* Ba4PtP [P2/m]: rSCAN (remark: doubtful: it includes the strain energy of another functional's geometry) E_form -0.8 eV atom⁻¹
* Co₄AlGa₂Ge [Pmmm, #47]: r²SCAN E_form -0.2 eV atom⁻¹
* TiNi₂Si₂ [I4/mmm, #139]: PET-OMat-S (machine-learned potential) E_form -0.6 eV atom⁻¹
* Au8OF6 [R-3]: r²SCAN E_form -0.4 eV atom⁻¹